DFT-r2SCAN predicts that GaN has an average QTAIM charge of Ga of 1.66 e and an average QTAIM charge of N of -1.66 e.
r²SCAN+rVV10 predicts that C$_{15}$HF$_{11}$N$_{2}$O$_{2}$ (space group Cmc2$_{1}$, #36) has an average QTAIM charge of C of 0.81 e, an average QTAIM charge of H of 0.16 e, an average QTAIM charge of O of -1.18 e, an average QTAIM charge of N of -1.28 e and an average QTAIM charge of F of -0.66 e.
DFT-r2SCAN predicts that VNi2Rh (space group Pmmn) has an average QTAIM charge of V of 1.21 e, an average QTAIM charge of Ni of -0.26 e and an average QTAIM charge of Rh of -0.70 e.
r²SCAN+rVV10 predicts that MnLaFrSe$_{3}$ (space group Cmcm, #63) has an average QTAIM charge of Fr of 0.81 e, an average QTAIM charge of La of 1.84 e, an average QTAIM charge of Mn of 1.04 e and an average QTAIM charge of Se of -1.23 e.
DFT-r2SCAN predicts that Ga$_{3}$Ir$_{2}$Sc (space group Cmcm, #63) has an average QTAIM charge of Sc of 1.62 e, an average QTAIM charge of Ir of -1.31 e and an average QTAIM charge of Ga of 0.33 e.
DFT-r2SCAN predicts that Pd$_{2}$EuLaAs$_{2}$ (space group P$\bar{3}$m1, #164) has an average QTAIM charge of La of 1.67 e, an average QTAIM charge of Eu of 1.46 e, an average QTAIM charge of Pd of -0.64 e and an average QTAIM charge of As of -0.93 e.
r²SCAN+rVV10 predicts that Ba$_{5}$Sb$_{2}$OS (space group P4/mmm, #123) has an average QTAIM charge of Ba of 1.35 e, an average QTAIM charge of Sb of -1.89 e, an average QTAIM charge of O of -1.48 e and an average QTAIM charge of S of -1.51 e.
DFT-r2SCAN gives OsNa$_{3}$K$_{2}$O$_{6}$ (space group C2/m, #12) an average QTAIM charge of K of 0.82 e, an average QTAIM charge of Na of 0.88 e, an average QTAIM charge of Os of 2.73 e and an average QTAIM charge of O of -1.17 e.
r²SCAN+U gives tetragonal CrTiF6 (space group I4/mmm) an average QTAIM charge of Cr of 1.71 e, an average QTAIM charge of Ti of 2.59 e and an average QTAIM charge of F of -0.72 e.
r²SCAN+rVV10 gives C$_{9}$H$_{20}$Cl$_{4}$N$_{4}$O$_{2}$Si (space group P2$_{1}$, #4) an average QTAIM charge of N of -0.85 e, an average QTAIM charge of H of 0.09 e, an average QTAIM charge of Si of 3.08 e, an average QTAIM charge of C of 0.31 e, an average QTAIM charge of O of -1.39 e and an average QTAIM charge of Cl of -0.34 e.
r²SCAN+U predicts that MnNiZnF$_{6}$ (space group P$\bar{3}$1c, #163) has an average QTAIM charge of Zn of 1.51 e, an average QTAIM charge of Ni of 1.49 e, an average QTAIM charge of Mn of 1.69 e and an average QTAIM charge of F of -0.78 e.
DFT-r2SCAN predicts that monoclinic NaTlCrO4 (space group P21/m) has an average QTAIM charge of Na of 0.90 e, an average QTAIM charge of Tl of 0.85 e, an average QTAIM charge of Cr of 2.15 e and an average QTAIM charge of O of -0.98 e.